DFT results

At the derived from G0W0@r2SCAN level, Te1 Zn1 (space group No. 216) (start: r²SCAN) shows a computed absolute deviation of the G₀W₀ quasiparticle gap from 2.3 eV of 0.35 eV.
According to derived from G0W0@r2SCAN, ordered Mg₀.₂₅Cd₀.₇₅Se (space group No. 121) (start: r²SCAN) has a computed absolute deviation of the G₀W₀ quasiparticle gap from 2.3 eV of 0.03 eV.